Calculated properties

Within PBEsol on r2SCAN geometries, vacancy-mediated migration of Y in hexagonal WC (tungsten carbide) (P6̄m2, no. 187) (substitutional on the W site, paired with a W vacancy, chemical potentials limited by the elemental phases or spontaneous vacancy formation, competing compounds neglected) (remark: the same calculation in r2SCAN missed its lab check; may not be converged with the cell's size; diffusion in real samples may be far faster) is found to have an activation energy of diffusion with equilibrium vacancies, W-rich of 9.75 eV and an activation energy of diffusion with equilibrium vacancies, C-rich of 9.26 eV.
Within LAK on r2SCAN geometries, ZnO (space group P6_3mc) doped with 5.9×10²⁰ cm⁻³ of Ta replacing 1.39% of the Zn atoms (neutral impurities periodically arranged on sites of 3m symmetry, undoped crystal's r2SCAN cell dimensions, no spin-orbit interaction) (remark: the same calculation in HSE06 missed its lab check; another form is close in energy, and other methods may prefer it) is found to have an E_F − E_V of 2.452 eV, a shift of the absorption edge to higher energy of 1.078 eV, an electron effective mass from the plasma frequency of 0.449 m_0 and an unscreened plasma frequency of 1.34 eV.
Ge(100)-p(2×2) + 12.5 I/nm², adsorbed on the bare buckled-dimer surface (surface area of 1.28 nm² per cell) was studied in rev-vdW-DF2//r2SCAN+rVV10 (remark: a lower structure may exist; a rebuilt layer, which a real surface needn't reach; r2SCAN+rVV10 missed its lab check on level shifts), where its modification-induced vacuum level shift, measured against the potential deep inside the slab equals 0.98 eV.
Within LAK on r2SCAN+rVV10 geometries, substitutionally V-doped HfS₂ (P-3m1, 11.1% of Hf sites, 1.7×10²¹ cm⁻³) (neutral dopants periodically arranged in the layered bulk, cell fixed to the undoped r2SCAN+rVV10 one, spin-orbit interaction omitted) (remark: not checked against measurements) is found to have a CBM shift upon doping, with host-core alignment of 0.010 eV, a fraction of spectral weight preserved at the conduction band edge of 55 %, a V contribution to the conduction band minimum of 35 % and a difference in conduction band edge energy between spin channels (minority minus majority) of -0.403 eV.